Calculated properties

Within r2SCAN, substitutional Zn on the Cu site in amorphous Cu<sub>50</sub>Ta<sub>50</sub> (site-averaged) (remark: this method missed its lab check; a learned potential made the glass; only 2 sites gave a value; sites were chosen for an easy hop of the host's atom) is found to have an activation energy of the vacancy hop relative to that of Cu itself (difference in barriers minus vacancy binding) of -0.20 eV.
Within r2SCAN, a Zn atom (bonded to 4 O; 3.83 Å from the defect) at interstitial H (charge -1; as H on metal; nearest metals In at 1.9 Å, In at 2.0 Å, Zn at 2.5 Å, In at 3.0 Å and In at 3.6 Å) in amorphous In-Ga-Zn-O (In:Ga:Zn = 10:1:1) (remark: such values missed their lab check; a learned potential made the glass; usually not the lowest form at this charge) is found to have a ⁶⁷Zn quadrupolar coupling constant C_Q of 19.6 MHz and an electric field gradient asymmetry parameter of 0.68.
Within r2SCAN, an O atom (bonded to 3 Ga at 1.87 to 1.94 Å) in Ga-Zn-O in the amorphous phase (Ga:Zn at. ratio 5:1) (quenched structure 8, no defects) (remark: such values missed their lab check; a learned potential made the glass) is found to have a C_Q (e²qQ/h) of ¹⁷O of 7.09 MHz and an electric field gradient asymmetry parameter of 0.13.
Within r2SCAN+rVV10, MgCp2 adsorbed on bare RuAl(110) (molecular adsorption, coverage 1.00 nm⁻²) (remark: partly dissociated, with a bond stretched by over 18%; at best metastable, as a reacted form is lower in r2SCAN+rVV10) is found to have a net QTAIM charge of the adsorbate of 0.37 e and an adsorption-induced work function change of -0.89 eV.
Within r2SCAN+rVV10 on rev-vdW-DF2 geometries, an ordered monolayer of the sulfonic acid C8H18O3S (R-SO3H → RSO3* + H*, R = octyl, H* on a surface anion) on clean rutile SnO<sub>2</sub>(110) slab (2.33 × 10¹⁴ molecules/cm², 1 per cell) (remark: not checked against measurements; sensitive to the slab's thickness) is found to have an average reaction energy per adsorbate (uncoated surface and gas as reference, negative = favourable) of -3.94 eV.
Within r2SCAN with HSE06 band edges, vanadium substituting for Nb in B-niobia (remark: less sure for a partly filled d or f shell; a charge may not be stable; the host's gap is unsure; this method missed its lab check) is found to have a transition level ε(2−/3−) measured from the VBM of 3.87 eV and a transition level ε(2−/3−) measured down from the CBM of 0.19 eV.
Within HSE06, a Ge vacancy near the interface of HfO2 on Ge(001) (3.2 Å into the Ge from interface 1, the upper (001) face of Ge against HfO2, at a site bonded to 4 Ge) (remark: one site in one model; includes a wider rearrangement of the stack; not converged with the cell's size; this method missed its lab check) is found to have an effective electron correlation energy, U_eff, of the defect in charge state -1 of 0.38 eV.
Within PW6B95-D3(BJ) on a saddle from the learned potential OrbMol-v2, the silylation channel of the gas-phase RuF₅ + Si₂Cl₆ reaction leading to Ru(SiCl₃)F₄ + SiCl₃F (remark: not checked against measurements; DFT didn't confirm this saddle) is found to have a transition-state electronic energy relative to the separated reactants (quartet path, step 1 of 2) of -28.8 kJ/mol and a transition-state electronic energy relative to the separated reactants (quartet path, step 2 of 2) of -115.4 kJ/mol.
As on Al's site in wurtzite AlN (P63mc) (net spin 1 μB at charge -3 and 0 μB at charge -4) was studied in HISS (remark: one charge is never the lowest (negative U); an unsure charge correction; such values missed their lab check), where its full width at half maximum of the emission band at 0 K for hole capture at charge -4 equals 0.53 eV.
An In atom (with a share of the trapped electrons; neighbours O at 2.13, 2.14, 2.37 and 2.54 Å; nearest metal In at 2.88 Å; 3.0 Å from the defect) at interstitial H (charge -1; as a hydroxyl; nearest metals Zn at 2.4 Å, Zn at 2.6 Å, Ga at 2.7 Å, In at 2.7 Å and In at 3.0 Å) in amorphous In-Ga-Zn-O (In:Ga:Zn = 3:2:1) was studied in LAK on r2SCAN geometries (remark: such values missed their lab check, which had only other elements; a learned potential made the glass; metals trap two of the electrons, and in HSE06 such forms are almost never as stable as charge +1; includes a lasting rearrangement of the glass), where its ¹¹⁵In NMR quadrupolar coupling parameter C_Q equals 454 MHz and its electric field gradient asymmetry parameter equals 0.65.
Within r2SCAN, Os substituting for Ti in rutile titanium(IV) oxide (net magnetization 0 μB (q = +4), 1 μB (q = +3)) (remark: an unsure charge correction; depends on the cell's size; the host also self-traps holes; such barriers missed their lab check, and real ones can be far lower) is found to have a classical activation energy for hole capture at charge +3, from the CC diagram of 0.04 eV and a Marcus hole-capture barrier, q = +3 of 0.04 eV.
Within RPBE on r2SCAN geometries, an excess Pd atom in non-crystalline Ir<sub>45</sub>Ta<sub>55</sub> (inserted into the largest voids, then relaxed, average over sites) (remark: the same calculation in r2SCAN missed its lab check; a learned potential made the glass; single hops understate the barrier to diffusion) is found to have a minimum migration energy for one hop of 1.44 eV.
A P atom (bonded to 3 F, and to Cu of the surface) of intact adsorbed PF3 on clean (111) surface of copper (areal coverage of 1.14 per square nanometer) was studied in RPBE ΔSCF on r2SCAN+rVV10 geometries (remark: its lab check passed, but had no case like this), where its binding energy of the P 2p3/2 photoemission line (zero at the Fermi level, calibrated using one measured line) equals 133.78 eV.
Within r2SCAN+rVV10, the etch step (*Ge)GeF3 + HF(g) → *GeH + GeF4(g) (HF breaking the last Ge-Ge back bond; once the site has reacted with 2 F2) on Si<sub>0.5</sub>Ge<sub>0.5</sub>(100)-(2×1) slab with every dimer atom bonded to a single F (periodic surface cell, 1.22 nm² in area) (remark: this method missed its lab check on barriers; one random arrangement of the alloy) is found to have an E(TS) − E(adsorbed state) of 1.94 eV, a saddle-point energy relative to the separated reactants of 1.44 eV and a barrier for the reverse step, starting from the adsorbed products of 1.58 eV.
Within r2SCAN, an In atom (bonded to 5 O; 2.83 Å from the defect) at an O vacancy holding one H (charge +1; as H on metal; the missing O was bonded to 3 In and 1 Zn; nearest metals Zn at 2.0 Å, In at 2.3 Å, In at 2.4 Å, In at 2.8 Å and In at 2.8 Å) in amorphous In-Ga-Zn-O (In:Ga:Zn = 5:1:6) (remark: not checked against measurements; a learned potential made the glass; without the cell's charged background, about 0.2 eV higher per unit of positive charge; with the core hole its sign may differ) is found to have an initial-state contribution to the In 1s binding energy shift from the average over In atoms in the defect-free film of 0.34 eV and a change in the atom's initial-state In 1s binding energy on introducing the defect of -0.08 eV.
A W atom (in F5W; bonded to 5 F, and to N of the surface) of the adsorbed product of the step WF6 → WF5* + F* on clean GaN(10-10) surface (areal coverage of 1.01 per square nanometer) was studied in PBEsol ΔSCF on r2SCAN+rVV10 geometries (remark: not checked against measurements; the product may have lower forms; less sure, as electrons probably drifted into a level that the hole pulls down; less sure for a transition metal in a compound), where its W 4f7/2 CLS relative to W coordinated to 6 F in an isolated WF<sub>6</sub> molecule equals -4.39 eV.
Within RPBE on rescaled r2SCAN geometries, the V_Nb–N complex in niobium(IV) carbide (NbC) (Fm-3m) (N with 5 Nb in its first shell, host C relaxed away from lattice positions, Nb vacancy formation included, NH<sub>3</sub> dissociating into dissolved N and free H<sub>2</sub>, elemental Nb reference) (remark: not checked against measurements; the defect's cell may have distorted, which slightly raises its energy) is found to have an E<sub>sol</sub> (no ZPE) of 5.48 eV and a solution energy including r2SCAN zero-point energy of 5.06 eV.
An O atom (bonded to 3 In and 1 Zn at 1.98 to 2.27 Å) in amorphous In-Ga-Zn-O (In:Ga:Zn = 2:1:3) (quenched structure 5, no defects) was studied in r2SCAN (remark: such values missed their lab check; a learned potential made the glass), where its C_Q (e²qQ/h) of ¹⁷O equals -2.59 MHz and its electric field gradient asymmetry parameter equals 0.60.
Within r2SCAN+rVV10, a shorted capacitor of polar (Pca21) Hf0.5Zr0.5O2 (001) on Ti-ended TiN(111) and under Ta(110) (8 cation planes thick, ordered alloy, rock-salt TiN and bcc Ta strained to fit the film, abrupt single-domain model, polarization counted from cubic fluorite, polarized toward the top interface, planes counted from the interface that the polarization points away from) (remark: not checked against measurements) is found to have an average Bader charge of the cations in cation plane 7 of 2.66 e and an average Bader charge of the cations in cation plane 8 of 2.21 e.
Within DD-RSH-CAM, Ag substituting for As in arsenic(III) selenide (As<sub>2</sub>Se<sub>3</sub>) (C2/m) (4i site, CN = 6 (Se), mean d = 2.68 Å) (remark: a charge may not be stable; a further charge may be stable; this method missed its lab check) is found to have a minimum stable charge q<sub>min</sub> of -4 e.
Within r2SCAN on HSE06 geometries, the complex formed by Zn substituting for Ga and a missing P atom in zinc-blende gallium monophosphide (F-43m) (charge +1, spin 1/2, about C3v symmetry, nucleus: P with 4 Ga at 2.32 to 2.39 Å, 2.32 Å from the atom with the most spin, mean of 6 alike) (remark: this charge is never the stable one; the isotropic part lacks core polarization) is found to have an isotropic hfcc a(³¹P) of 8.82 MHz and an axial hyperfine parameter b of phosphorus-31 (with A∥ = a + 2b) of 3.76 MHz.
Within LAK on r2SCAN geometries, an O atom (bonded to 1 Ga and 2 Zn; 3.42 Å from the defect) at interstitial H (charge +1; as a hydroxyl; nearest metals Ga at 2.4 Å, Zn at 2.4 Å, Ga at 3.0 Å, Zn at 3.1 Å and Zn at 3.5 Å) in Ga-Zn-O in the amorphous phase (Ga:Zn at. ratio 1:1) (remark: such values missed their lab check; a learned potential made the glass; the sign means little, as η is near 1) is found to have a C_Q (e²qQ/h) of ¹⁷O of 3.95 MHz.
Within PBEsol on HSE06 geometries, the complex formed by Mg substituting for Si and P substituting for C in 4H-carborundum (P6<sub>3</sub>mc) (4H polytype, charge +2, spin 3/2, on the quasi-cubic site of C and the quasi-cubic site of Si, about C3v symmetry, nucleus: Si with 4 C at 1.85 to 1.93 Å, 1.89 Å from the atom with the most spin, mean of 3 alike) (remark: the isotropic part lacks core polarization) is found to have a ²⁹Si isotropic hyperfine coupling constant of 5.21 MHz and a ²⁹Si anisotropic hyperfine parameter b (with A∥ = a + 2b) of -0.63 MHz.
Within HSE06, Ba substituting for Zr in monoclinic zirconium oxide (net magnetization 0 μB (q = 0), 1 μB (q = -1)) (remark: one charge is never the lowest (negative U); such values missed their lab check) is found to have a ħΩ (charge 0, 0/-1 configuration coordinate) of 56 meV and a ħΩ (charge -1, 0/-1 configuration coordinate) of 35 meV.